We ran PBE0-D3(BJ)/SMD//B3LYP-D4 on the aqueous cleavage of the Si-N bond of SiCl(OH)2-NHSiH3 (a cluster model of nitride with leftover Cl) by F⁻ with NH4⁺ (associative mechanism, 3 additional explicit waters, preformed etchant complex at 1 mol/L) (remark: this method missed its lab check) and found that its Int3 adduct free energy vs. free reactants (25 °C) is 14.3 kJ mol⁻¹, its relative Gibbs energy of TS4 (Si-N bond breaking, 25 °C, separated reactants set to zero) is 24.1 kJ mol⁻¹ and its product-complex free energy at 25 °C, referenced to the free reactants is -18.6 kJ mol⁻¹.
When HF-mediated Si–O bond scission in aqueous SiF3-OHf(OH)3 (a molecular model of hafnium silicate) (3 extra explicit H2O, [etchant] = 1 M, associative pathway) is calculated with r²SCAN-D4/SMD//B3LYP-D4 (remark: this method missed its lab check; includes the metal's uptake of water; the metal may hold too few waters; forms with a further bridge, which can be much lower, were left out), the Int3 adduct free energy vs. free reactants (25 °C) is -57.8 kJ mol⁻¹, the G(INT4, adduct) − G(separated reactants) at 25 °C is -57.5 kJ mol⁻¹, the Gibbs energy change from the separated reactants to the fifth transition state (Si–O bond rupture) at 25 °C is -32.5 kJ mol⁻¹ and the product-complex free energy at 25 °C, referenced to the free reactants is -53.0 kJ mol⁻¹.